With r2SCAN-D4//ωB97X-D3(BJ), we obtain for the gas-phase dissociation HfH(NMe2)2 → Hf(NMe2)2 + H (remark: not checked against measurements) a bond dissociation energy at 0 K of 3.33 eV.
Calculations on the gas-phase dissociation iPr-fmd → (CH3)2CHNCHN + iPr (parent molecule: the neutral radical of the N,N'-diisopropylformamidinato ligand) with r2SCAN-D4//ωB97X-D3(BJ) (remark: not checked against measurements) yield a bond dissociation energy at 0 K of 2.97 eV.
Calculations on the gas-phase dissociation AlMe2(Me-amd) → AlMe2 + Me-amd (Me-amd: N,N'-dimethylacetamidinato) with B2GP-PLYP-D3(BJ)//ωB97X-D3(BJ) (remark: not checked against measurements) yield a bond dissociation energy at 0 K of 5.24 eV.
Calculations on the gas-phase dissociation OsCp2 → OsCp + Cp with PBE0-D3(BJ)//ωB97X-D3(BJ) (remark: not checked against measurements; a structure keeps a stray imaginary mode) yield a bond dissociation energy at 0 K of 6.66 eV.
Calculations on the gas-phase dissociation CuCl(NH2) → Cu(NH2) + Cl with ωB97M-V//ωB97X-D3(BJ) (remark: not checked against measurements; the double hybrid and the other functionals disagree) yield a bond dissociation energy at 0 K of 3.50 eV.
Calculations on Ge(SH)₃(g) dissociating to Ge(SH)₂(g) and SH(g) with r2SCAN-D4//ωB97X-D3(BJ) (remark: not checked against measurements) yield a bond dissociation energy at 0 K of 1.45 eV.
With PBE0-D3(BJ)//ωB97X-D3(BJ), we obtain for the gas-phase dissociation InF3(PMe3) → InF2(PMe3) + F (remark: not checked against measurements) a bond dissociation energy at 0 K of 4.70 eV.
With r2SCAN-D4//ωB97X-D3(BJ), we obtain for the gas-phase dissociation C2F4 → C2F3 + F (parent molecule: tetrafluoroethylene) (remark: not checked against measurements) a bond dissociation energy at 0 K of 5.30 eV.
Calculations on the gas-phase dissociation dmae → (CH3)2NCH2CHO + H (parent molecule: 2-dimethylaminoethoxyl radical) with B2GP-PLYP-D3(BJ)//ωB97X-D3(BJ) (remark: not checked against measurements) yield a bond dissociation energy at 0 K of 0.63 eV.
With ωB97M-V//ωB97X-D3(BJ), we obtain for the gas-phase dissociation CH2=CHCN → C2H3 + CN (parent molecule: acrylonitrile) (remark: not checked against measurements) a bond dissociation energy at 0 K of 5.91 eV.
Calculations on the gas-phase dissociation SnH3(NHMe) → SnH2(NHMe) + H with CCSD(T)//ωB97X-D3(BJ) (remark: not checked against measurements) yield a bond dissociation energy at 0 K of 3.07 eV.
With CCSD(T)//ωB97X-D3(BJ), we obtain for the unimolecular decomposition of BHF(g) to BH(g) and F(g) (remark: not checked against measurements) a bond dissociation energy at 0 K of 6.20 eV.